## Cs4NpO5 (I4)
r2SCAN+U results
number of electrons in occupied 5p states per Cs atom: 5.9
centroid of the occupied Cs 5p PDOS (E_VBM = 0): -7.82 eV
number of electrons in occupied 6d states per Np atom: 1.8
centroid of the occupied Np 6d PDOS (E_VBM = 0): -2.55 eV
number of electrons in occupied 5f states per Np atom: 3.6
centroid of the occupied Np 5f PDOS (E_VBM = 0): -1.19 eV

## lanthanum iridium sulfide (La₄IrS₃) (I4/mmm)
r2SCAN+rVV10 results
number of electrons in occupied 5d states per La atom: 2.0
occupied La 5d band centre relative to EF: -3.07 eV
number of electrons in occupied 4f states per La atom: 0.2
occupied La 4f band centre relative to EF: -2.53 eV
number of electrons in occupied 5d states per Ir atom: 7.9
occupied Ir 5d band centre relative to EF: -2.68 eV

## Pd₂ZnAl intermetallic (Fm-3m)
r2SCAN meta-GGA results
number of electrons in occupied 4d states per Pd atom: 9.5
occupied Pd 4d band centre relative to EF: -3.74 eV
number of electrons in occupied 3d states per Zn atom: 10
occupied Zn 3d band centre relative to EF: -7.70 eV
number of electrons in occupied 3p states per Al atom: 2.5
occupied Al 3p band centre relative to EF: -3.93 eV

## Zr3Zn5 (Cmmm)
r2SCAN meta-GGA results
number of electrons in occupied 4d states per Zr atom: 3.7
occupied Zr 4d band centre relative to EF: -1.90 eV
number of electrons in occupied 3d states per Zn atom: 9.9
occupied Zn 3d band centre relative to EF: -7.43 eV